Computed values

| compound | space group | case | functional | remark | result |
|---|---|---|---|---|---|
| GeSe₁₀W₄ | #164 | - | GFN1-xTB (tight binding) | - | density of states within about 0.4 eV of the Fermi energy 0.352 states/eV per atom |
| Zn2VSe4 | I-4 | +2.4% biaxial strain in the (001) plane | PET-OMat-S (machine-learned potential) | - | energy relative to the unstrained structure 3.921 meV atom⁻¹; average of the two in-plane principal stresses (tension taken as positive) 1.028 GPa |
| Mn₄Co₃Ni intermetallic | #123 | - | HSE06 | - | density of states within about 0.2 eV of the Fermi energy 0.502 states/eV per atom; near-EF spin polarization -58.45 %; largest on-site spin moment 3.656 Bohr magnetons |
| double perovskite La₂O₆PtZn | - | - | GW (G₀W₀@PBE) | - | calculated energy band gap 3.07 eV |
| OPPtY | #129 | at the lattice parameters of LaPtPO | r2SCAN | - | density of states within about 0.2 eV of the Fermi energy 0.304 states/eV per atom |
| zirconium molybdate | #164 | uniaxial strain ε = +1% along [11-20] | HSE06 | doubtful: the cells may differ in a second way, such as a distortion that only some of them made, so their differences needn't come from the stated change | calculated energy band gap 4.40 eV |
| MnCoZn₆ intermetallic | #225 | - | MACE-MPA-0 (machine-learned potential) | - | formation energy from the elements -0.02 eV per atom |
| TiHfCr intermetallic | #74 | - | MACE-MPA-0 (machine-learned potential) | - | cell volume per atom 16.7 A^3/atom |
| C₃SiTaZr₅ | #156 | - | PBEsol | - | R(589 nm) 53.42 %; 589 nm refractive index 3.228; extinction coefficient at 589 nm 3.137; 193 nm refractive index 1.643; extinction coefficient at 193 nm 1.970 |
| tantalum manganese aluminum boride TaMn₂AlB₄ | #47 | - | MACE-MPA-0 (machine-learned potential) | - | bulk modulus K 221 GPa |
| Ni4Sn | R-3m | - | PET-OMat-S (machine-learned potential) | - | Voigt–Reuss–Hill shear modulus 37.71 GPa; Hill Young's modulus EH 103.9 GPa; single-crystal elastic constant C11 168.1 GPa; single-crystal elastic constant C12 119.7 GPa; single-crystal elastic constant C13 114.9 GPa; single-crystal elastic constant C33 256.4 GPa |
| UPtSn | P-62m | +1.5% uniaxial strain along [1-100] | mBEEF | - | density of states within about 0.2 eV of the Fermi energy 0.793 states/eV per atom; near-EF spin polarization 60.77 %; largest on-site spin moment 2.648 Bohr magnetons |
| calcium lanthanum copper silicide CaLaCu₂Si₄ | #38 | - | HSE06 | - | density of states within about 0.2 eV of the Fermi energy 0.259 states/eV per atom |
| TaTiNi₂ intermetallic | #123 | - | r2SCAN | - | cell volume per atom 13.8 A^3/atom |
| MgTaRuCu intermetallic | #216 | - | PET-OMAD-S (machine-learned potential) | - | cell volume per atom 14.7 A^3/atom |
| MoRh₃Al₂ intermetallic | #123 | - | HSE06 | doubtful: the average over energy may be far from the value at the Fermi level itself, and can even change the other way | density of states within about 0.2 eV of the Fermi energy 0.188 states/eV per atom |
| MgZn3SeSTe2 | Cm | - | GLLB-SC | - | effective mass of electrons 0.14 mₑ |
| lanthanum ruthenium manganese silicide LaRuMnSi₂ | #5 | - | MACE-MPA-0 (machine-learned potential) | - | bulk modulus K 102 GPa |
| zirconium vanadium carbide ZrV₂C | #63 | (010) biaxial strain, ε = +2.4% | PET-OMat-S (machine-learned potential) | - | energy relative to the unstrained structure 15.63 meV atom⁻¹; average of the two in-plane principal stresses (tension taken as positive) 8.045 GPa |
| tantalum cobalt silicide Ta₂CoSi₂ | #127 | - | TM | - | formation energy from the elements -0.60 eV per atom |
| Pt₅NiAg₄ intermetallic | #123 | - | MACE-MPA-0 (machine-learned potential) | - | single-crystal elastic constant C44 57.20 GPa; Poisson's ratio νH in the Hill approximation 0.348; longitudinal wave speed cL in a polycrystal 3.749 km/s; S-wave velocity of the polycrystalline material 1.809 km/s; Debye temperature from elastic constants 240.7 K |
| PdSeBr | C2/m | on the lattice of PdSBr | evGW0@r2SCAN | - | calculated minimum direct band gap 2.031 eV |
| TaMoFe4 | P-3m1 | +2.4% biaxial strain in the (0001) plane, other dimensions held | PBEsol | doubtful | net spin moment 0.54 Bohr magnetons per atom |
| TiNb₄ intermetallic | #12 | - | PBEsol | - | Debye temperature from elastic constants 281.1 K |